Simulation summary

compound	space group	system	functional	result
BaSi2B2O8	P-3	-	r2SCAN	volumetric mass density 3.61 g/cm^3; energy above the convex hull of competing phases 11 meV/atom; cohesion energy 6.56 eV per atom
ZnCrO4 (zinc chromate)	Cmcm	-	r2SCAN+U	formation energy per atom -1.70 eV per atom
NaTiVO4	P21	element: Na	r2SCAN+U	average Na binding energy 2.78 eV per atom; average voltage for complete sodium deintercalation 2.78 V; ΔV/V0 on Na insertion (V0 = volume of the Na-free host) 4.2 %; decomposition energy after full sodium extraction (negative if stable) 146 meV/atom; maximum lattice strain upon complete sodium deintercalation 6.1 %
Cs2NaInH6	R-3m	-	r2SCAN	magnetization M 0.00 Bohr magnetons per atom